Calculated properties

HSE06 predicts that the Sc interstitial in diamond cubic silicon (charge +1, spin 1, about C3v symmetry, nucleus: Si with 4 Si at 2.35 to 2.48 Å and 1 Sc at 2.77 Å, 2.77 Å from the atom with the most spin, mean of 3 alike) (remark: the ground state is unsure) has a net spin on the atom (in its Voronoi cell) of 0.072 electrons, a net s spin on the atom (in its PAW sphere) of -0.001 electrons, a net p spin on the atom (in its PAW sphere) of 0.009 electrons and a net d spin on the atom (in its PAW sphere) of 0.004 electrons.